Calculated properties

Compound, Symmetry, System, Method, Remark, Result
appearance of Br⁺ from gaseous RuBr(CO)2 under electron impact (co-products: Ru(CO)2 + 2 e⁻), -, -, CCSD(T)//ωB97X-D3(BJ), not checked against measurements, thermochemical threshold energy at 0 K 14.98 eV
"aqueous conversion of [Co(C3H5O3)(H2O)5]⁺ (octahedral, quartet, ligand bound by 1 carboxyl O, protonated at alcohol O) to [Co(C3H5O3)(H2O)4]⁺ (octahedral, quartet, ligand bound by 1 alcohol OH and 1 carboxyl O, protonated at coordinated alcohol O)", -, "balanced by liquid water; ligand, in any protonation state: L-lactate", ωB97M-V/SMD//B3LYP-D4 with no outer waters, not checked against measurements, standard Gibbs energy change at 25 °C -4.2 kJ/mol
aqueous [In(C2H7NO)(OH)(H2O)3]²⁺ ion, -, "octahedral, singlet, ligand bound by 1 alcohol OH and 1 amine N, protonated at coordinated alcohol O; ligand, in any protonation state: ethanolamine", ωB97M-V/SMD//B3LYP-D4 with 12 explicit outer waters, a species may have a lower form, total intrinsic atomic orbital charge on the outer waters 0.46 e
diamond cubic Si, Fd-3m, "carbon–hydrogen defect pair (C(Si)–H(i)), net spin 1 μB at charge 0 and 0 μB at charge -1", HISS + one-dimensional multiphonon theory with HSE06 coupling, "such values missed their lab check badly, and real capture can be far faster", direct multiphonon capture cross-section at 300 K (electron capture at charge 0) 8.3e-15 cm²
"wz-AlN:Mg,Si with 8.33% Mg and 8.33% Si as percentages of all cation sites", -, "stress-free, one quasi-random Al40Mg4Si4N48 cell", HSE06 on r2SCAN+rVV10 geometries, this method missed its lab check, calculated band gap (counting any defect levels) 4.96 eV
NH2NH on Rh(111) with 11.9 preadsorbed F atoms per nm², -, 1.01 nm² cell, rev-vdW-DF2, this method missed its lab check on clean surfaces, formation energy (against NH3(g) and H2(g)) -0.33 eV; change in adsorption energy from the clean surface (positive if weaker) -0.78 eV
"hydrogenated amorphous silicon, with 10% H (modelled as H12Si108)", -, "one CH4 molecule, at one cell's lowest site, centred 2.09 Å from the nearest atom of the undisturbed glass, closest contact H to H 2.06 Å", r2SCAN+rVV10, not checked against measurements; a learned potential made the glass, "solution energy (from the free gas, negative if bound) 0.23 eV; zero-point correction to the solution energy 0.07 eV"
"CoCp2 adsorbed on bare NiSi(010), in the setting Pnma, whose b is the shortest axis", -, "coverage 0.89 per nm², intact", rev-vdW-DF2, "partly dissociated, with a bond stretched by over 18%; the thin slab distorts; the surface is metastable, as it has a lower form", shortest bond from adsorbate C to surface Si 1.96 Å
tetragonal (P42/nmc) Hf0.5Zr0.5O2 co-doped with 12.5 at.% Y and 6.25 at.% W (cation basis), -, "stress-free, one quasi-random Hf13Zr13Y4W2O64 cell", r2SCAN+rVV10, "the tetragonal cell is distorted, and is tetragonal only on average", mean Bader charge of Y 2.26 e; mean Bader charge of Hf 2.73 e; mean Bader charge of Zr 2.70 e; mean Bader charge of W 3.15 e; mean Bader charge of O -1.34 e
MoO2Br2 adsorbate on Mo(111), -, -, RPBE//rev-vdW-DF2, the same calculation in rev-vdW-DF2 missed its lab check on binding energies, harmonic free energy of adsorption at 10 Pa (200 °C) -3.08 eV; harmonic free energy of adsorption at 10 Pa (300 °C) -2.78 eV; harmonic free energy of adsorption at 10 Pa (400 °C) -2.49 eV
La-doped wurtzite GaN with La on 33.3% of cation sites, -, "(0001) film at +3% biaxial strain, one quasi-random Ga32La16N48 cell", DFT-LDA, the same calculation in HSE06 missed its lab check, calculated band gap (counting any defect levels) 1.18 eV
amorphous In-Ga oxide (In:Ga = 3:1), -, O atom (of those within 4 Å) whose 1s level changes most at interstitial H (charge -1), LAK on r2SCAN geometries, such values missed their lab check; a learned potential made the glass; some sites aren't minima in HSE06; some sites include a lasting rearrangement of the glass; most sites probably have a lower form, size of the quadrupole coupling C_Q of ¹⁷O (mean over 16 sites) 4.02 MHz; size of the quadrupole coupling C_Q of ¹⁷O (lowest of 16 sites) 2.14 MHz; size of the quadrupole coupling C_Q of ¹⁷O (highest of 16 sites) 5.97 MHz; scatter (1σ) of the size of the quadrupole coupling C_Q of ¹⁷O (over 16 sites) 1.27 MHz; size of the quadrupole coupling C_Q of ¹⁷O (mean over the 5 sites where it's bonded to 2 In and 1 Ga) 4.75 MHz; size of the quadrupole coupling C_Q of ¹⁷O (mean over the 3 sites where it's bonded to 3 In) 4.72 MHz